{"compound": "In2CrGeSe6", "space_group": "C2/c", "method": "r²SCAN+rVV10", "nearest neighbours (Cr–Se) [Å]": 2.52, "nearest neighbours (In–Se) [Å]": 2.56, "nearest neighbours (Ge–Se) [Å]": 2.61}
{"compound": "Rb2GaPu3O12", "space_group": "C2/m", "method": "DFT (r2SCAN)", "net spin moment (with spin-orbit coupling) [μB per formula unit]": 2.79}
{"compound": "Y3TaO7", "space_group": "P1", "method": "r²SCAN + spin-orbit coupling", "valence spin splitting [meV]": 8, "valence spin splitting coefficient α [eV Å]": 0.09, "conduction spin splitting [meV]": 120}
{"compound": "Rb2Y2NpS6", "space_group": "C2/m", "method": "r²SCAN+rVV10", "mean Bader basin volume (Rb) [Å³]": 28.5, "mean Bader basin volume (Y) [Å³]": 14.5, "mean Bader basin volume (Np) [Å³]": 19.1, "mean Bader basin volume (S) [Å³]": 33.8}
{"compound": "C30H24CdN4O8", "space_group": "P-1", "method": "r²SCAN + spin-orbit coupling", "valence spin splitting [meV]": 0.00, "valence spin splitting coefficient α [eV Å]": 0.00, "conduction spin splitting [meV]": 0.00, "conduction spin splitting coefficient α [eV Å]": 0.00}
{"compound": "C10H8N6O7", "space_group": "P-1", "method": "r²SCAN+rVV10", "mean Bader charge (C) [e]": 0.47, "mean Bader charge (H) [e]": 0.30, "mean Bader charge (O) [e]": -0.60, "mean Bader charge (N) [e]": -0.49}
{"compound": "LaMgAu2Al2", "space_group": "P-3m1", "method": "DFT (r2SCAN)", "resistivity times mean free path along worst axis [×10⁻¹⁶ Ω m²]": 26.7}
{"compound": "ZrSnSb", "space_group": "Fddd", "method": "DFT (r2SCAN)", "plasma frequency [eV]": 3.08, "rms Fermi velocity [×10⁵ m/s]": 4.37, "resistivity times mean free path [×10⁻¹⁶ Ω m²]": 24.8, "lowest plasma frequency [eV]": 2.53, "highest plasma frequency [eV]": 3.40, "resistivity times mean free path along best axis [×10⁻¹⁶ Ω m²]": 20.3}